Calculated properties

Th4As3PTe4 in I-42m was studied in r2SCAN+SOC (remark: doubtful: the cell and its end members may not have kept one structure), where its enthalpy of mixing ΔH_mix from the P4/nmm end members ThAsTe and ThPTe equals 2.580 meV/atom.